Formula & Space group & Theory & Result \\
\hline
hexagonal NaAmO2(CO3) & P63/mmc & r2SCAN & energy above hull 79 meV/atom; cohesive energy 5.22 eV/atom; density 5.80 g/cm³; formation energy with spin-orbit coupling -2.117 eV/atom \\
ThVB4 & Cmmm & r2SCAN & log moment slope with log volume 2.45; hydrostatic bulk modulus 210 GPa \\
tetragonal Sr2CuPdO4 & P4/mmm & r2SCAN+U & field gradient Vzz (Sr) -4.26 ×10²¹ V/m²; field gradient's asymmetry (Sr) 0.15; quadrupole coupling size (Sr) 31.4 MHz; highest NQR line (Sr) 5.23 MHz; field gradient Vzz (Cu) -6.47 ×10²¹ V/m²; field gradient's asymmetry (Cu) 0.01 \\
tetragonal NbPt2Zn & P4/mmm & r2SCAN & nearest neighbours (Pt–Zn) 2.68 Å; nearest neighbours (Nb–Pt) 2.82 Å \\
MgTe3O8 & C2/c & HSE06 & theoretical least direct gap 3.64 eV; theoretical band gap with spin-orbit coupling 3.48 eV; theoretical least direct gap with spin-orbit coupling 3.60 eV \\
monoclinic K2Tl2S3 & C2/m & r2SCAN+rVV10 & electron mass (at 15° from the normal to the ab plane) 0.44 m_e; electron mass (along b) 0.66 m_e; electron mass (at 15° from a) 1.8 m_e \\
tetragonal cobalt(II) sulfide (CoS) & P4/nmm & r2SCAN+rVV10 & wavelength (dip in reflectance) 480 nm; reflectance (dip in reflectance) 38 % \\
monoclinic C14H18BrNOS & P21 & r2SCAN+rVV10 & mean electron mass 2.60 electron masses \\
rhombohedral Mg4Pd3Cu & R-3m & r2SCAN & field gradient Vzz (Cu) 0.32 ×10²¹ V/m²; field gradient's asymmetry (Cu) 0.00; quadrupole coupling size (Cu) 1.69 MHz; highest NQR line (Cu) 0.844 MHz \\
tetragonal Ac4SiS3 & I4/mmm & r2SCAN+rVV10 & energy of formation -1.98 eV per atom \\
monoclinic InTi2Br8 & C2/m & r2SCAN+U+rVV10 & energy above hull 176 meV/atom; density 3.70 g/cm³ \\
hexagonal La5Ge3S & P63/mcm & r2SCAN & mean Bader charge (La) 1.41 e; mean Bader charge (Ge) -1.88 e; mean Bader charge (S) -1.39 e \\
orthorhombic La3Ga2Ge3 & Cmcm & r2SCAN & shear modulus 45.5 GPa; Young's modulus 113 GPa; Poisson ratio 0.24; density 6.66 g/cm³; hydrostatic bulk modulus 71.0 GPa; universal anisotropy index 0.03 \\
RbCaUCl6 & P-31c & r2SCAN+U & mean electron mass 11.00 electron masses \\
TiNi2Pd & P4/mmm & r2SCAN & electrons per atom (filled shells, Ti 3d) 2.8; band centre from the Fermi level (filled shells, Ti 3d) -3.29 eV; electrons per atom (filled shells, Ni 3d) 8.9; band centre from the Fermi level (filled shells, Ni 3d) -2.46 eV; electrons per atom (filled shells, Pd 4d) 9.2; band centre from the Fermi level (filled shells, Pd 4d) -4.66 eV \\
TlNBr & P21/c & r2SCAN+rVV10 & hole density of states mass 2.2 m_e; effective density of valence states at 300 K 8.3e+19 per cm³; distance to the next valence band 0.00 eV \\